DFT results

Ga on Si's site next to interstitial Cu in alpha-quartz SiO2 in P3221 (charge 0) was studied in r2SCAN, where its Bader effective charge of an individual O atom at a distance of 3.4 Å from the defect center equals -1.63 e, its Bader effective charge of an individual Si atom at a distance of 3.5 Å from the defect center equals 3.25 e, its Bader effective charge of an individual O atom at a distance of 3.6 Å from the defect center equals -1.64 e, its Bader effective charge of an individual O atom at a distance of 3.7 Å from the defect center equals -1.63 e, its Bader effective charge of an individual Si atom at a distance of 3.8 Å from the defect center equals 3.25 e and its Bader effective charge of an individual Si atom at a distance of 4.0 Å from the defect center equals 3.26 e.
A defect pair of a fluorine interstitial and gallium incorporated on the zirconium sublattice in monoclinic ZrO2 (defect charge 0, O site with CN = 3, host d(O–Zr) = 2.05–2.16 Å) was studied in r2SCAN, where its average partial charge from Bader analysis of 2 oxygen atoms 2.9 Å away from the defect center equals -1.31 e, its Bader effective charge of an individual O atom at a distance of 3.1 Å from the defect center equals -0.75 e, its net Bader charge of one oxygen atom located 3.2 Å from the center of the defect, for the lower-valued of 2 kinds of site there equals -1.35 e, its O QTAIM charge (single atom, 3.2 Å from the defect centre, higher-valued of 2 site types there) equals -1.29 e, its Bader effective charge of an individual O atom at a distance of 3.5 Å from the defect center equals -1.36 e and its Bader effective charge of an individual O atom at a distance of 3.8 Å from the defect center equals -1.34 e.